First-principles data

Formula, Symmetry, Case, Theory, Remark, Result, lab value
KTaF6, R-3m, on the lattice of TlTaF6, rSCAN, -, calculated energy gap 6.86 eV, -
LaLu3O6, "Pmn21, orthorhombic", -, HSE06, -, calculated energy gap 3.91 eV, -
10H-carborundum, "P3m1, trigonal", at 8 gigapascals, HSE06, -, calculated min. direct gap 4.167 eV, "SiC (3C, F-43m) at ambient pressure: smallest direct gap = 6.0 eV (298 K)"
Se6SnTiZr, "P3m1, trigonal", under uniaxial strain of +0.5% in the [0001] direction, r2SCAN+D3(BJ), -, ΔE vs. the undeformed cell 0.060 meV atom⁻¹; uniaxial stress (tension positive) 0.165 GPa, -
Ba2CaSr, "P4mm, tetragonal", -, AM05, -, enthalpy of formation 0.00 eV per atom, -
AgTe2Ti6, "P-62m, hexagonal", -, AM05, -, enthalpy of formation -0.30 eV per atom, -
O8PSr3V, "R3m, rhombohedral", at 10 gigapascals, HSE06, -, lattice parameter a 5.324 Å; c-axis lattice parameter 19.59 Å; density 4.898 g/cm^3; average nearest-neighbour interatomic distance 1.792 Å; minimum distance from V to its nearest neighbors 1.661 Å; maximum distance from V to its first-shell neighbors 1.676 Å, -
Al4GeIr5, "P4/mmm, tetragonal", under uniaxial strain of -1% in the [110] direction, PBEsol, "doubtful: the k-mesh, or the interpolation on it, may be too coarse", ΔE vs. the undeformed cell 0.268 meV atom⁻¹, -